Computed values

- UIr3B2 (space group P6/mmm), +1.5% uniaxial strain along [0001]: PBEsol+SOC calculated band gap 0.00 eV; vs lab value: unstrained UIr3B2 (phase not stated): band gap = 0 eV (a metal, no gap)
- K2ZnCl2Br2 (space group I4/mmm): DFT-PBEsol (remark: doubtful) hole mass (harmonic mean over directions) 1.654 m_e
- Mg2Fe3In (space group R-3m): PBEsol+SOC net magnetic moment 1.10 μB/atom
- Mo$_{2}$As$_{2}$P (space group Imm2, orthorhombic), ordered Imm2 structure with 10% unlike-atom pairs: DFT-r2SCAN formation energy -0.33 eV/atom